Calculated properties

We ran r²SCAN on hexagonal intermetallic Li<sub>5</sub>Ni (space group P-62m) and found that its lowest Γ-point phonon frequency excluding acoustic modes (imaginary reported as negative) is 115.0 cm⁻¹.

When CdI2-type VI<sub>2</sub> (+3% axial strain along [1-100] at fixed cross-section) is calculated with MACE-MPA-0+D3(BJ) (machine-learned potential), the lowest Γ-point phonon frequency excluding acoustic modes (imaginary reported as negative) is 93.97 cm⁻¹.